With DFT-r2SCAN, we obtain for Y diffusing by the vacancy mechanism in zirconium nitride (ZrN) (space group Fm-3m) (Zr-site species + V_Zr pair, chemical-potential range cut off by elemental precipitation or spontaneous vacancies, stability against other compounds not imposed) (remark: this method missed its lab check; diffusion in real samples may be far faster) an Ea for diffusion, equilibrium cv, Zr-rich of 6.57 eV and an Ea for diffusion, equilibrium cv, N-rich of 4.35 eV.

With binary-encounter-Bethe (BEB) theory on G0W0 levels//ωB97X-D3(BJ), we obtain for gaseous GeCl2I (name: dichloroiodogermyl radical) (remark: not checked against measurements) a kiz (Maxwellian, Te = 2 eV) of 5.2e-16 m³/s, a kiz (Maxwellian, Te = 3 eV) of 4.2e-15 m³/s, a kiz (Maxwellian, Te = 5 eV) of 2.6e-14 m³/s and a kiz (Maxwellian, Te = 10 eV) of 1.3e-13 m³/s.

Calculations on the etch step *Hf + *OH + HF(g) + NH3(g) → *Hf-F + H2O(g) + NH3(g) (HF turning OH into H2O, with NH3 as the proton's relay) on amorphous HfO2 with 6.7 OH per nm² (1.19 nm² cell) with r2SCAN+rVV10 (remark: not checked against measurements; a better way to the gas may need less; one patch of a glass that a learned potential made; the product is barely a minimum) yield an energy required to desorb both product molecules into the gas phase of 2.01 eV.

With r2SCAN+rVV10//rev-vdW-DF2, we obtain for the reaction Co(EtCp)2* → Co(EtCp)* + (EtCp)* on Si-terminated CoSi2(111) precovered with 6.1 Co per nm² (1.49 nm² cell) (remark: the same calculation in rev-vdW-DF2 missed its lab check on clean surfaces' barriers; the path may rise further; only an estimate, as no saddle converged) a transition-state level on the energy profile, with the gas-phase reactant as zero of -0.80 eV.

Calculations on CHOH adsorbed on the (10-15) surface of Ru precovered with 2.4 Me-amd per nm² (1.69 nm² cell, Me-amd: N,N'-dimethylacetamidinate) with rev-vdW-DF2 yield a net Bader charge of the adsorbate of -0.38 e, an adsorption-induced work function shift Δφ of -0.01 eV and an upper end of the adsorbate's harmonic vibrational spectrum of 3285 1/cm.

With transition-state theory with Eckart tunneling on r2SCAN-D4//ωB97X-D3(BJ), we obtain for the homogeneous gas reaction in which WH3Cl3 and SiH4 swap ligands to yield WH4Cl2 and SiH3Cl (remark: not checked against measurements) a log₁₀[k∞(100 °C)/(cm³ molec⁻¹ s⁻¹)] of -22.5, a log₁₀[k∞(200 °C)/(cm³ molec⁻¹ s⁻¹)] of -20.5, a log₁₀[k∞(300 °C)/(cm³ molec⁻¹ s⁻¹)] of -19.2 and a log₁₀[k∞(400 °C)/(cm³ molec⁻¹ s⁻¹)] of -18.3.

With RPBE//rev-vdW-DF2, we obtain for the reaction CH3CH(CH3)OH* → CH3CH(CH3)O* + H* on Mo(110) precovered with 2.9 (CH3)3CN per nm² (1.75 nm² cell) (remark: the clean surface's cell may differ in width) a transition-state energy relative to that on the clean surface, both referenced to the gas phase of 1.23 eV.

Calculations on Mn diffusing by the vacancy mechanism in Ni2Al3 (space group P-3m1) (on the Al sublattice, in a pair with one Al vacancy) with PBEsol on r2SCAN geometries (remark: not checked against measurements) yield a solute–vacancy binding energy (positive = attractive) of 0.04 eV.

With DFT-HSE06, we obtain for N on O's site next to Si on Al's site in theta-Al2O3 (space group C2/m) (charge +1, spin 1/2, on the Al site with 4 O at a mean 1.77 Å and the O site with 3 Al at a mean 1.79 Å, about C1 symmetry, nucleus: O with 3 Al at 1.77 to 1.88 Å, 2.58 Å from the atom with the most spin) a PAW-sphere p spin population of the atom of 0.056 electrons.

Calculations on a Pt substitutional on Zr (Pt_Zr) in monoclinic zirconia (space group P21/c) (charge -1, spin 1/2, about C1 symmetry, nucleus: O with 1 Pt at 1.99 Å and 2 Zr at 2.06 to 2.09 Å, 1.99 Å from the atom with the most spin) with DFT-HSE06 (remark: this charge is never the stable one) yield an isotropic ¹⁷O HFCC of -6.19 MHz, a ¹⁷O dipolar hyperfine coupling T (A∥ = a_iso + 2T) of -2.36 MHz, a ¹⁷O quadrupole coupling constant of -6.01 MHz, a η of 0.38, a ∫(ρ↑ − ρ↓) dV over the atom's Voronoi cell of 0.011 electrons and a s contribution to the site's PAW-sphere spin magnetisation of 0.001 electrons.

With LAK on r2SCAN geometries, we obtain for an O atom (bonded to 2 In and 1 Ga; 2.99 Å from the defect) at an O vacancy with one H 4.3 Å away (charge +1; as H on metal; the missing O was bonded to 1 In and 2 Ga; the metals nearest to the vacant site are Ga at 1.9 Å, In at 2.0 Å, Ga at 2.3 Å, In at 2.9 Å and Ga at 3.5 Å) in amorphous In-Ga-O with In:Ga = 1:2 (remark: such values missed their lab check; a learned potential made the glass) a ¹⁷O quadrupolar coupling constant C_Q of 4.85 MHz.

Calculations on Mo on Ti's site in TiSi (space group Pnma) (rich limits set by the pure elements or spontaneous vacancies, ignoring other compounds) with optB86b-vdW on r2SCAN geometries (remark: not checked against measurements) yield a heat of solution of bulk molybdenum at the Ti-rich limit of 1.06 eV and a heat of solution of bulk molybdenum at the Si-rich limit of -0.49 eV.